Computed values

- CaTa2O3(PO4)2 (C2/c), electrons: r2SCAN+SOC Seebeck coefficient at 900 K (doping 1e+18 per cm³) -771 μV/K, Seebeck coefficient at 900 K (doping 1e+19 per cm³) -573 μV/K, Seebeck coefficient at 900 K (doping 1e+20 per cm³) -375 μV/K, Seebeck coefficient at 900 K (doping 1e+21 per cm³) -177 μV/K
- huntite-type thulium aluminum borate, conduction-band electrons: r2SCAN+SOC Seebeck coefficient at 900 K (doping 1e+18 per cm³) -781 μV/K, Seebeck coefficient at 900 K (doping 1e+19 per cm³) -583 μV/K, Seebeck coefficient at 900 K (doping 1e+20 per cm³) -384 μV/K, Seebeck coefficient at 900 K (doping 1e+21 per cm³) -182 μV/K
- trigonal zinc(II) oxide (P3m1), hole-type charge carriers: HSE06+SOC Seebeck coefficient at 900 K (doping 1e+18 per cm³) 799 μV/K, Seebeck coefficient at 900 K (doping 1e+19 per cm³) 601 μV/K, Seebeck coefficient at 900 K (doping 1e+20 per cm³) 404 μV/K
- Ba2ZnSc(BO3)3 (P-1), holes: r2SCAN+SOC (remark: The holes are so heavy that they may hop rather than move in bands, which the calculation assumes) Seebeck coefficient at 900 K (doping 1e+18 per cm³) 820 μV/K, Seebeck coefficient at 900 K (doping 1e+19 per cm³) 621 μV/K, Seebeck coefficient at 900 K (doping 1e+20 per cm³) 423 μV/K, Seebeck coefficient at 900 K (doping 1e+21 per cm³) 223 μV/K
- cubic lithium aluminum nitride (Ia-3), hole-type charge carriers: HSE06+SOC Seebeck coefficient at 900 K (doping 1e+18 per cm³) 833 μV/K, Seebeck coefficient at 900 K (doping 1e+19 per cm³) 634 μV/K, Seebeck coefficient at 900 K (doping 1e+20 per cm³) 436 μV/K, Seebeck coefficient at 900 K (doping 1e+21 per cm³) 238 μV/K
- rhombohedral GaAl(BO₃)₂ (R-3), hole-type charge carriers: HSE06+SOC Seebeck coefficient at 900 K (doping 1e+18 per cm³) 857 μV/K, Seebeck coefficient at 900 K (doping 1e+19 per cm³) 658 μV/K, Seebeck coefficient at 900 K (doping 1e+20 per cm³) 461 μV/K, Seebeck coefficient at 900 K (doping 1e+21 per cm³) 268 μV/K
- orthorhombic gallium niobate (Pnc2), hole-type charge carriers: r2SCAN+SOC Seebeck coefficient at 900 K (doping 1e+18 per cm³) 792 μV/K, Seebeck coefficient at 900 K (doping 1e+19 per cm³) 594 μV/K, Seebeck coefficient at 900 K (doping 1e+20 per cm³) 396 μV/K, Seebeck coefficient at 900 K (doping 1e+21 per cm³) 202 μV/K
- orthorhombic Cu₂CdSiTe₂Se₂ (Fmm2), conduction-band electrons: HSE06+SOC Seebeck coefficient at 900 K (doping 1e+18 per cm³) -492 μV/K, Seebeck coefficient at 900 K (doping 1e+19 per cm³) -300 μV/K, Seebeck coefficient at 900 K (doping 1e+20 per cm³) -134 μV/K